Simulation summary

With DFT-r2SCAN, we obtain for CaPd3P2 (C2/m) an imaginary dielectric function ε2 (interband only) at 0.5 eV of 67, an imaginary dielectric function ε2 (interband only) at 0.75 eV of 45, an imaginary dielectric function ε2 (interband only) at 1 eV of 38, an imaginary dielectric function ε2 (interband only) at 1.25 eV of 30, an imaginary dielectric function ε2 (interband only) at 1.5 eV of 19 and an imaginary dielectric function ε2 (interband only) at 2 eV of 9.2.

Calculations on rhombohedral CaCdSbI (R-3m, no. 166) with r2SCAN+rVV10 shifted to the HSE06 gap yield a zero-frequency electronic refractive index of 2.79, an ε_inf of 7.77, a real refractive index (589 nm) of 3.26, an optical birefringence (λ → ∞) of 0.122, a refractive-index anisotropy at 589 nm of 0.302 and a direct optical absorption onset E_onset at 1 μm⁻¹ of 1.92 eV.

With r2SCAN+rVV10, we obtain for monoclinic (H3O)Al(H5O2)F5·2H2O (Pc, no. 7) a hole mass parallel to the c-axis of 3.0 m_e, a mh* normal to the bc plane of 17 m_e and a hole effective mass along [010] of 32 m_e.

With r2SCAN+rVV10, we obtain for orthorhombic C6H4N4S (Pbcn, no. 60) a conduction-band effective mass along a of 2.1 m_e, a conduction-band effective mass along c of 3.2 m_e and an effective mass of electrons along the crystallographic b axis of 3.9 m_e.

Calculations on orthorhombic Fr2LiMnO4 (Cmc2_1, no. 36) with r2SCAN+U yield a magnitude of ms(Mn) with SOC of 1.55 μ_B.

Calculations on monoclinic Hf3Zr2NbN6 (C2/m, no. 12) with DFT-r2SCAN yield a N(EF) of 0.28 per eV per atom.

Calculations on tetragonal PbZrO4 (I4_1md, no. 109) with DFT-r2SCAN yield an average Bader volume of Pb of 13.8 Å3, an average Bader volume of Zr of 10.2 Å3 and an average Bader volume of O of 14.2 Å3.

With r2SCAN+rVV10, we obtain for tetragonal BaSrOTe (P4/nmm, no. 129) a ratio of bulk modulus to shear modulus of 2.22, a speed of longitudinal sound waves of 3.67 km/s, a transverse sound velocity of 1.94 km/s, an average sound velocity of 2.17 km/s, a Debye temperature of 210 K and a κ_min of 0.44 W m⁻¹ K⁻¹.

With DFT-r2SCAN, we obtain for triclinic DyWO4Br (P-1, no. 2) an average Bader volume of Dy of 14.0 Å3, an average Bader volume of W of 11.1 Å3, an average Bader volume of O of 16.0 Å3 and an average Bader volume of Br of 35.4 Å3.

Calculations on triclinic CdGa2SeS3 (P1, no. 1) with r2SCAN shifted to the HSE06 gap yield a refractive index at 589 nm at 47° to the c axis of 2.48, a refractive index at 589 nm for light polarized at 42° to a of 2.49 and an index of refraction at 43° to the b-axis for a wavelength of 589 nm of 2.51.

Calculations on TlGaGeF6 (C2) with r2SCAN with spin–orbit coupling yield a spin splitting of the valence band of 5 meV, a magnitude of the conduction-band spin splitting of 150 meV and a spin-splitting parameter α of the conduction band of 0.72 eV Å.

With DFT-r2SCAN, we obtain for rhombohedral Sr4AgF10 (R-3m, no. 166) an electron DOS effective mass of 2.0 m_e, a conduction band effective density of states Nc at 300 K of 6.9e+19 per cm³, a spacing of the two lowest conduction bands in the spin channel of the CBM of 4.65 eV, an energy offset to the CBM of the other spin channel of 4.55 eV, a mh of 5.1 m_e and a valence-band density-of-states effective mass of 4.7 m_e.

Calculations on Fe2RhIr6 (P-1) with DFT-r2SCAN yield a number of electrons in occupied 3d states per Fe atom of 6.5, a normalized first moment of the occupied Fe 3d projected density of states about EF of -3.31 eV, a number of electrons in occupied 4d states per Rh atom of 8.2, a normalized first moment of the occupied Rh 4d projected density of states about EF of -3.30 eV, a number of electrons in occupied 5d states per Ir atom of 7.9 and a normalized first moment of the occupied Ir 5d projected density of states about EF of -3.87 eV.

With DFT-r2SCAN, we obtain for orthorhombic Mo2RhB2 (Immm, no. 71) a single-crystal elastic constant C44 of 106 GPa, a single-crystal elastic constant C55 of 217 GPa and a single-crystal elastic constant C66 of 207 GPa.

With r2SCAN with spin–orbit coupling, we obtain for monoclinic C15H12Cl2N2O3 (Cc, no. 9) a spin splitting of the valence band of 1 meV and a magnitude of the conduction-band spin splitting of 0.00 meV.

Calculations on AcCuO3 (Pm-3m) with DFT-r2SCAN yield an imaginary dielectric function ε2 (interband only) at 3 eV of 3.5 and an imaginary dielectric function ε2 (interband only) at 5 eV of 0.83.

Calculations on rhombohedral RbDyO2 (R-3m, no. 166) with DFT-r2SCAN yield an effective mass of electrons in the (001) plane of 0.56 m_e and a conduction-band effective mass along c of 0.64 m_e.

Calculations on trigonal Ba4CaMn2O9 (P321, no. 150) with r2SCAN+U yield a magnetization M of 0.00 μ_B/atom.

Calculations on La3PdPt2In3 (P-62m) with DFT-r2SCAN yield an average Bader volume of La of 22.0 Å3, an average Bader volume of Pd of 23.0 Å3, an average Bader volume of Pt of 28.6 Å3 and an average Bader volume of In of 23.4 Å3.

With DFT-r2SCAN, we obtain for rhombohedral Na5HF4 (R-3m, no. 166) an effective mass of electrons in the (001) plane of 0.61 m_e and a conduction-band effective mass along c of 0.50 m_e.

With DFT-r2SCAN, we obtain for Y3Ni4In4 (Immm) a spectral width of the hyperbolic regime of 0.00 eV and an average imaginary part of the interband relative permittivity (800–2500 nm) of 40.

With DFT-r2SCAN, we obtain for cubic NbMnRuGe (F-43m, no. 216) an average Bader volume of Nb of 12.6 Å3, an average Bader volume of Mn of 11.8 Å3, an average Bader volume of Ru of 16.7 Å3 and an average Bader volume of Ge of 14.2 Å3.

With DFT-r2SCAN, we obtain for orthorhombic Ti6Fe5 (Immm, no. 71) a N(EF) of 0.40 per eV per atom.

Calculations on monoclinic IrTe2S6 (C2/m, no. 12) with r2SCAN+rVV10 yield a ρλ figure of merit along the worst transport axis of 161 ×10⁻¹⁶ Ω m².